First-principles data

When CN2Sr (I4/mcm) (compare: structure) is calculated with PBE against the same structure, the PBE energy relative to the lower-energy structure reported in the trial is 65 meV/atom.